crystal	case	theory	remark	migration energy of the substitutional silicon–aluminum vacancy complex along [-101] [eV]	migration energy of the substitutional silicon–aluminum vacancy complex along [1-21] [eV]
Si diffusion along the coincidence interface of Al(111) with Ti-terminated TiN(111)	matched at 13:12 surface cells, rotated by 16.1°, TiN strained by -1.7% and -1.7%	RPBE	the same calculation in r2SCAN missed its lab check; an idealized interface	0.81	0.81